Simulation summary

Formula & Space group & Case & Functional & DOS within ~0.4 eV of E$_F$ [states/eV per atom] \\
\hline
ordered Cd$_{0.5}$Zn$_{0.5}$O & R-3m, #166 & chlorine substituting for oxygen, 25% Cl-doped & PBE+D4 & 0.087 \\
TaNbCN & Pmm2, #25 & - & TPSS & 0.529 \\